First-principles data

| Compound | Symmetry | System | Theory | Result |
|---|---|---|---|---|
| ReNiSn | P-43m | 5 GPa | MS0 | magnetic moment 0.1 μB per atom |
| MgBeCd$_{4}$S$_{6}$ | Cm | lattice parameters set to MgBeHg$_{4}$S$_{6}$ values | HSE | calculated smallest direct gap 2.869 eV; hole mass (harmonic mean over directions) 0.540 m_e |
| GdSF | P4/nmm | - | HSE | largest spin moment on one atom 6.861 μB |
| C4H8CuN2O4 | P21/c | at 6 GPa | HSE06+D3 | largest spin moment on one atom 0.711 μB |
| Ta$_{5}$CoRu$_{5}$Pt | Imm2 | +2.25% [010]/[001] shear strain | PET-MAD-S 1.6 (machine-learned potential) | energy relative to the unstrained cell 2.445 meV/atom; shear stress 2.249 GPa |
| C$_{8}$H$_{12}$S$_{4}$ | P-1 | 3 GPa | HSE06+D3 | calculated band gap 2.5 eV |
| TaAgCu$_{4}$ | F-43m | - | SevenNet-l3i5 (machine-learned potential) | lowest optical phonon at the zone centre (negative if imaginary) 77.53 cm⁻¹ |
| La$_{4}$Sc$_{3}$InO$_{12}$ | P-1 | - | MACE-MPA-0 (machine-learned potential) | formation energy -3.4 eV per atom |